Calculated properties

RhTiVO6 in P42nm, (210) surface / r²SCAN+U (remark: may be polar) / γ_surf 1.21 J m⁻²
Ba8Hf3Ta4O24 (barium hafnium tantalum oxide) in P-3m1, trigonal, (0001) surface plane / r2SCAN / γ_surf 0.68 J m⁻²
YHf2Re6 intermetallic in I41/amd, tetragonal, (213) surface plane / r2SCAN / γ_surf 2.81 J m⁻²
AcRu2Ge2 in P4/nmm, (001) surface / r2SCAN / γ_surf 1.27 J m⁻²